First-principles data

wurtz-stannite Ag2CdSnS4; r2SCAN+SOC (remark: The undoped crystal's own electrons and holes change the coefficient by 10 μV/K or more up to 10¹⁹ per cm³ at 900 K, and the second set's often at heavier doping and lower temperature too. Those values hang on the gap, and on giving electrons and holes the same relaxation time. r2SCAN usually makes a gap too narrow. HSE06 gives these bands a gap of 1.41 eV); electrical conductivity per relaxation time σ/τ of the undoped material at 600 K: 0.0030 ×10¹⁸ per Ω m s; electrical conductivity per relaxation time σ/τ of the undoped material at 900 K: 0.063 ×10¹⁸ per Ω m s
Cs2AlP3O10 [P21/c]; DFT-r2SCAN; one-dimensional rms displacement of Cs atoms at 298 K: 0.144 Å; one-dimensional rms displacement of Al atoms at 298 K: 0.090 Å; one-dimensional rms displacement of P atoms at 298 K: 0.095 Å; one-dimensional rms displacement of O atoms at 298 K: 0.123 Å
ordered Sr0.5Ca0.5Se0.5S0.5 [R3m]; r2SCAN+rVV10 and r2SCAN (remark: signs depend on the cell's orientation); piezoelectric coefficient d15: 0.6 pC/N; piezoelectric coefficient d22: -0.5 pC/N; piezoelectric coefficient d31: 0.3 pC/N; piezoelectric coefficient d33: -0.2 pC/N
Rb2Ti6O13 [C2/m], at 600 K; DFT-r2SCAN; size of cubic forces relative to harmonic forces in per cent for classical thermal motion: 20; 4ph percentage of the scattering rate of heat-carrying modes: 13; wave-like tunneling share of κL in percent: 37
ZnSb2 [P21/c], holes; r2SCAN+SOC (remark: The undoped crystal's own electrons and holes change the coefficient by 10 μV/K or more up to 10¹⁸ per cm³ at 600 K and up to 10¹⁹ at 900 K, and the second set's often at heavier doping and lower temperature too. Those values hang on the gap, and on giving electrons and holes the same relaxation time. r2SCAN usually makes a gap too narrow. HSE06 gives these bands a gap of 0.80 eV); S (300 K, doping 1e+18 cm⁻³): 446 uV/K; S (300 K, doping 1e+19 cm⁻³): 251 uV/K; S (300 K, doping 1e+20 cm⁻³): 79 uV/K; S (300 K, doping 1e+21 cm⁻³): 15 uV/K
Nd3CuGeS7 [P63]; DFT-r2SCAN; one-dimensional rms displacement of Nd atoms at 0 K: 0.036 Å; one-dimensional rms displacement of Cu atoms at 0 K: 0.049 Å; one-dimensional rms displacement of Ge atoms at 0 K: 0.040 Å; one-dimensional rms displacement of S atoms at 0 K: 0.051 Å
Bi2TeO6 [P21/c]; DFT-r2SCAN; dω_max/dP: -0.8 cm-1/GPa; Gruneisen parameter of the highest phonon mode: -0.03; lowest mode Grüneisen parameter γi, excluding modes below 50 cm-1: -0.7; B0: 28 GPa
BiIn2S4 [Imma], In 3d5/2 core level; DFT-HSE06; core-level binding energy referenced to the Fermi level: 442.01 eV